{"compound": "gas-phase reaction HfH(OMe)3 → HfH(OMe)2 + OMe", "method": "a collision-limit estimate on ωB97M-V//PBE0-D3(BJ)", "remark": "not checked against measurements", "maximum possible log10 k∞ at 200 °C, k∞ in s⁻¹": -37.5, "maximum possible log10 k∞ at 300 °C, k∞ in s⁻¹": -27.5, "maximum possible log10 k∞ at 400 °C, k∞ in s⁻¹": -20.5}
{"compound": "gas-phase reaction SeH(SiH3) → SeH + SiH3", "method": "a collision-limit estimate on PBE0-D3(BJ)", "remark": "not checked against measurements", "maximum possible log10 k∞ at 200 °C, k∞ in s⁻¹": -17.6, "maximum possible log10 k∞ at 300 °C, k∞ in s⁻¹": -11.6, "maximum possible log10 k∞ at 400 °C, k∞ in s⁻¹": -7.4}
{"compound": "gas-phase reaction [BeCl2]2 → 2 BeCl2", "method": "a collision-limit estimate on ωB97M(2)//PBE0-D3(BJ)", "remark": "not checked against measurements", "maximum possible log10 k∞ at 200 °C, k∞ in s⁻¹": 5.6, "maximum possible log10 k∞ at 300 °C, k∞ in s⁻¹": 7.6, "maximum possible log10 k∞ at 400 °C, k∞ in s⁻¹": 9.0}
{"compound": "gas-phase reaction SCl → S + Cl", "method": "a collision-limit estimate on ωB97M(2)//PBE0-D3(BJ)", "remark": "not checked against measurements", "maximum possible log10 k∞ at 200 °C, k∞ in s⁻¹": -15.6, "maximum possible log10 k∞ at 300 °C, k∞ in s⁻¹": -10.2, "maximum possible log10 k∞ at 400 °C, k∞ in s⁻¹": -6.5}
{"compound": "the gas-phase reaction NbCl4(hmds) → NbCl4 + hmds", "system": "hmds: bis(trimethylsilyl)amido", "method": "a collision-limit estimate on ωB97M-V//PBE0-D3(BJ)", "remark": "not checked against measurements", "maximum possible log10 k∞ at 200 °C, k∞ in s⁻¹": -10.6, "maximum possible log10 k∞ at 300 °C, k∞ in s⁻¹": -5.0, "maximum possible log10 k∞ at 400 °C, k∞ in s⁻¹": -1.1}
{"compound": "gas-phase reaction Co(CO)2(NO)(PMe3) → Co(CO)(NO)(PMe3) + CO", "method": "a collision-limit estimate on ωB97M-V//PBE0-D3(BJ)", "remark": "not checked against measurements; the functionals disagree widely; spin-contaminated", "maximum possible log10 k∞ at 200 °C, k∞ in s⁻¹": 5.3, "maximum possible log10 k∞ at 300 °C, k∞ in s⁻¹": 7.7, "maximum possible log10 k∞ at 400 °C, k∞ in s⁻¹": 9.3}
{"compound": "gas-phase reaction SbEtCl2 → SbCl2 + Et", "method": "a collision-limit estimate on ωB97M(2)//PBE0-D3(BJ)", "remark": "not checked against measurements", "maximum possible log10 k∞ at 200 °C, k∞ in s⁻¹": -7.1, "maximum possible log10 k∞ at 300 °C, k∞ in s⁻¹": -2.5, "maximum possible log10 k∞ at 400 °C, k∞ in s⁻¹": 0.8}
{"compound": "gas-phase reaction AuCl(OH2) → AuCl + H2O", "method": "a collision-limit estimate on CCSD(T)//PBE0-D3(BJ)", "remark": "not checked against measurements", "maximum possible log10 k∞ at 200 °C, k∞ in s⁻¹": 4.4, "maximum possible log10 k∞ at 300 °C, k∞ in s⁻¹": 6.5, "maximum possible log10 k∞ at 400 °C, k∞ in s⁻¹": 8.0}
{"compound": "the gas-phase reaction Ni(CO)3(SMe2) → Ni(CO)3 + Me2S", "method": "a collision-limit estimate on CCSD(T)//PBE0-D3(BJ)", "remark": "not checked against measurements", "maximum possible log10 k∞ at 200 °C, k∞ in s⁻¹": 7.7, "maximum possible log10 k∞ at 300 °C, k∞ in s⁻¹": 9.5, "maximum possible log10 k∞ at 400 °C, k∞ in s⁻¹": 10.8}
{"compound": "gas-phase reaction MnCp(CO)2(NMe3) → MnCp(CO)2 + NMe3", "method": "a collision-limit estimate on PBE0-D3(BJ)", "remark": "not checked against measurements; a ground state's spin is unsure; at the collision or kT/h limit", "maximum possible log10 k∞ at 400 °C, k∞ in s⁻¹": 13.1}
{"compound": "gas-phase reaction RhF → Rh + F", "method": "a collision-limit estimate on PBE0-D3(BJ)", "remark": "not checked against measurements; spin-orbit coupling is treated only roughly; a ground state's spin is unsure", "maximum possible log10 k∞ at 200 °C, k∞ in s⁻¹": -29.6, "maximum possible log10 k∞ at 300 °C, k∞ in s⁻¹": -21.8, "maximum possible log10 k∞ at 400 °C, k∞ in s⁻¹": -16.3}
{"compound": "the gas-phase reaction [ZnMe(NMe2)]2 → 2 ZnMe(NMe2)", "method": "a collision-limit estimate on CCSD(T)//PBE0-D3(BJ)", "remark": "not checked against measurements", "maximum possible log10 k∞ at 200 °C, k∞ in s⁻¹": 2.7, "maximum possible log10 k∞ at 300 °C, k∞ in s⁻¹": 5.5, "maximum possible log10 k∞ at 400 °C, k∞ in s⁻¹": 7.4}
{"compound": "gas-phase reaction Fe(iPrCp)2 → Fe(iPrCp) + iPrCp", "method": "a collision-limit estimate on r²SCAN-D4//PBE0-D3(BJ)", "remark": "not checked against measurements; a ground state's spin is unsure", "maximum possible log10 k∞ at 200 °C, k∞ in s⁻¹": -26.1, "maximum possible log10 k∞ at 300 °C, k∞ in s⁻¹": -17.4, "maximum possible log10 k∞ at 400 °C, k∞ in s⁻¹": -11.3}
{"compound": "gas-phase reaction HfF(OMe)3 → Hf(OMe)3 + F", "method": "a collision-limit estimate on PBE0-D3(BJ)", "remark": "not checked against measurements", "maximum possible log10 k∞ at 200 °C, k∞ in s⁻¹": -52.2, "maximum possible log10 k∞ at 300 °C, k∞ in s⁻¹": -39.7, "maximum possible log10 k∞ at 400 °C, k∞ in s⁻¹": -31.0}
{"compound": "gas-phase reaction TaI → Ta + I", "method": "a collision-limit estimate on ωB97M-V//PBE0-D3(BJ)", "remark": "not checked against measurements; spin-orbit coupling is treated only roughly; a ground state's spin is unsure", "maximum possible log10 k∞ at 200 °C, k∞ in s⁻¹": -11.4, "maximum possible log10 k∞ at 300 °C, k∞ in s⁻¹": -6.9, "maximum possible log10 k∞ at 400 °C, k∞ in s⁻¹": -3.7}
{"compound": "gas-phase reaction Cd(OiPr)2 → Cd(OiPr) + OiPr", "method": "a collision-limit estimate on ωB97M-V//PBE0-D3(BJ)", "remark": "not checked against measurements", "maximum possible log10 k∞ at 200 °C, k∞ in s⁻¹": -12.6, "maximum possible log10 k∞ at 300 °C, k∞ in s⁻¹": -6.9, "maximum possible log10 k∞ at 400 °C, k∞ in s⁻¹": -2.9}